With DFT (LDA), we obtain for HfTiF6 in No. 225 a density of states within about 0.4 eV of the Fermi level of 0.457 states/eV per atom, a spin polarisation near the Fermi level of 82.23 % and a largest spin moment on one atom of 1.520 μB.
With r2SCAN+rVV10, we obtain for Re on the Si site in InSiTe3 in No. 162 (25% Re) a lattice constant a of 7.090 Å, a lattice constant c of 7.213 Å, a mean distance from the doped site to its 4 nearest neighbours of 2.458 Å and a change in volume per atom of 0.387 %.
With DFT-PBEsol, we obtain for Ca on the Gd site in Gd2SnS5 in No. 55 (1 in 8) (remark: doubtful) a net spin moment of the cell of 48.56 μB and a largest spin moment on one atom of 6.917 μB.
With DFT-r2SCAN, we obtain for neutral interstitial F in Al8PAs3Sb4 in No. 5 (32-atom cell) a largest shift of a host atom of 0.352 Å.
Calculations on Ni on the Pd site in SrPdIn4 in No. 11 (1 in 4) with HSE12 yield a density of states within about 0.4 eV of the Fermi level of 0.318 states/eV per atom.
Calculations on Fr2MgSeS in No. 46 with DFT-HSE06 yield a formation energy of -1.3 eV/atom.
With PET-OMat-S (machine-learned potential), we obtain for Sc2ZnAl2 in No. 127 a lowest optical phonon at the zone centre (negative if imaginary) of 46.23 cm⁻¹.
Calculations on an atomically thin sheet of Re2SeTe3 in No. 2 (2 layers) with BEEF-vdW yield an electron affinity of 4.1 eV.
Calculations on Co7PdMn4Ga4 in No. 38 (middle pair) with DFT-r2SCAN yield a density of states within about 0.4 eV of the Fermi level of 0.624 states/eV per atom, a spin polarisation near the Fermi level of 9.84 %, a net spin moment of the cell of 36.82 μB and a largest spin moment on one atom of 3.269 μB.
Calculations on Ti2RhS4 in No. 12 with DFT-PBEsol (remark: without LO-TO splitting) yield a highest zone-center phonon frequency of 400 cm-1.
With DFT-r2SCAN, we obtain for Pd6AgAl2 in No. 69 an elastic Debye temperature of 292.6 K.
Calculations on a neutral vacant In site in Rb2TlInO4 in No. 10 (32-atom cell) with PBE0 yield a theoretical gap between filled and empty levels of 0.000 eV, a net spin moment of the cell of 3 μB and a largest spin moment on one atom of 0.282 μB.
With PBEsol+SOC, we obtain for the (311) surface of CrRh3 in Pm-3m (4.5 Å film) (remark: doubtful) a net magnetic moment of 0.1 μB/atom.
Calculations on Au on the Ni site in Ir2CoNiAl4 in No. 123 (1 in 4) with DFT-r2SCAN yield a density of states within about 0.4 eV of the Fermi level of 0.299 states/eV per atom, a spin polarisation near the Fermi level of 21.56 %, a net spin moment of the cell of 3.489 μB and a largest spin moment on one atom of 1.154 μB.
Calculations on Y on the Hf site in HfNb2C2 in No. 12 (1 in 7) with vdW-DF3-opt2 yield a density of states within about 0.4 eV of the Fermi level of 0.365 states/eV per atom.
Calculations on BaFeTeO6 in No. 149 with DFT-PBEsol (remark: doubtful) yield a shear modulus (Hill average) of 43.04 GPa, a Young's modulus (Hill average) of 113.0 GPa, an elastic constant C11 of 209.9 GPa, an elastic constant C12 of 98.87 GPa, an elastic constant C13 of 55.60 GPa and an elastic constant C33 of 120.8 GPa.
Calculations on the (10-10) facet of BaAu5 in No. 191 (4.0 Å film) with r2SCAN+rVV10 yield a work function of 4.7 eV.
Calculations on Y2Co2Ga in No. 65 with DFT-HSE06 (remark: doubtful: it includes the strain energy of another functional's geometry) yield a formation energy of -0.3 eV/atom.
Calculations on ZnTeO3 in Pnma with DFT-HSE06 yield a bulk modulus of 68 GPa.
Calculations on a (100) slab of Mg2Zn2Al (about 13 Å thick (on the ordered crystal's own axes), with Pb for the outermost Mg) with mBEEF (remark: doubtful) yield a density of states within about 0.2 eV of the Fermi level of 0.390 states/eV per atom.
With DFT-HSE06, we obtain for the (11-20) facet of Hf2CSb in No. 166 (8.5 Å film) (remark: doubtful: it includes the strain energy of another functional's geometry) a surface energy of 1.8 J/m2.
Calculations on the (11-20) facet of Ba2IrNiZn6 in No. 166 (13.2 Å film) with DFT-PBEsol yield a density of states within about 0.2 eV of the Fermi level of 0.440 states/eV per atom.
Calculations on an atomically thin sheet of MnNi2S6 in No. 12 (2 layers) with DFT (LDA) yield a work function of 5.9 eV.
Calculations on a neutral vacant O site in a sheet of LaOAt (24-atom cell) with DFT-r2SCAN yield an electron affinity of 2.7 eV.
Calculations on the (100) facet of InAlSb2 in No. 115 (20.2 Å film) with DFT-PBEsol yield an electron affinity of 4.1 eV.
With GLLB-SC, we obtain for Hf2SSe3 in No. 31 a hole mass (harmonic mean over directions) of 0.325 m_e.
Calculations on the (10-11) facet of CaMg3 in No. 194 (15.7 Å film) with DFT-HSE06 yield a density of states within about 0.2 eV of the Fermi level of 0.529 states/eV per atom.
Calculations on MgCd3Hg4Se8 in No. 5 with DFT-r2SCAN (remark: doubtful: it includes the strain energy of another functional's geometry) yield an energy of mixing from MgHgSe2 and CdHgSe2 in the C2/c structure of 0.972 meV/atom.
Calculations on the (010) facet of TaV2N in No. 12 (4.4 Å film) with TM yield a work function of 4.3 eV.
With HISS+SOC, we obtain for the (100) facet of TaGeSb in No. 129 (11.1 Å film) (remark: doubtful: it includes the strain energy of another functional's geometry) a surface energy of 1.7 J/m2.
With DFT-HSE06, we obtain for BaO6Br2 in C2/c a theoretical smallest direct gap of 6.203 eV.
With DFT-r2SCAN, we obtain for Pt substituting for Ta in M-type GdTaO4 in C2/c (1 in 4) a net spin moment of the cell of 29 μB and a largest spin moment on one atom of 6.937 μB.